| crystal | symmetry | system | functional | remark | result |
|---|---|---|---|---|---|
| trigonal ordered Si0.5Ge0.5 | P3m1, no. 156 | Sb substitutional on Si (site 3 of 6), 1-in-18 replacement | DFT-LDA | - | lattice parameter a 3.921 Å; lattice constant c 19.14 Å; average nearest-neighbor distance at the 4-coordinate dopant site 2.576 Å; volume change per atom 1.394 % |
| tetragonal ordered Sn0.5Ge0.5O2 | P-421m, no. 113 | (001) face, film thickness 6.1 Å | RPBE+D3 | - | electron affinity χ 6.26 eV |
| rhombohedral InAlO3 | R3m, no. 160 | (11-20) face, film thickness 9.7 Å | DFT (PBEsol) | - | surface energy γ 1.42 J m-2 |
| orthorhombic cesium tetrabromozincate | Pnma, no. 62 | Cl substitutional on Br (site 3 of 3), 1-in-16 replacement | DFT (PBE) | - | lattice parameter a 10.41 Å; b-axis lattice constant 7.849 Å; lattice constant c 14.06 Å; mean distance between the dopant and the closest atom 2.294 Å; volume change per atom -0.658 % |
| cubic WOs2Al | Fm-3m, no. 225 | Pb substitutional on Al, 1-in-8 replacement | PET-MAD-S 1.6 (machine-learned potential) | - | substitutional energy 4.92 eV |
| monoclinic CoNbO4 | C2/m, no. 12 | (110) face, film thickness 10.8 Å | DFT (PBEsol) | - | ionization potential (IP) 5.69 eV |
| triclinic Si6Ge3CSn2 | P1, no. 1 | - | DFT (PBE) | doubtful: it includes the strain energy of another functional's geometry | E_f 0.22 eV per atom |
| rhombohedral Sr2OS | R-3m, no. 166 | (11-20) face, film thickness 3.9 Å | PBE0@PBE | - | ionization potential (IP) 5.34 eV |
| NiAs-type CrSb | P63/mmc | (10-10) surface, 10.4 Å film | DFT (PBE) | - | work function 4.82 eV |
| trigonal Mg3S2Se | P3m1, no. 156 | Br substitutional on S (site 2 of 2), 1-in-8 replacement | r2SCAN meta-GGA | - | lattice parameter a 4.100 Å; lattice constant c 10.04 Å; average nearest-neighbor distance at the 4-coordinate dopant site 2.871 Å; volume change per atom 2.643 % |
| scheelite-type barium tungstate | - | (001) face, film thickness 9.7 Å | PW91 | doubtful: it includes the strain energy of another functional's geometry | surface energy γ 0.35 J m-2 |
| beta-silicon nitride | - | Ge substitutional on N (site 1 of 2), 1-in-16 replacement | AM05 | - | calculated energy separation between the highest filled and lowest empty states 0.000 eV |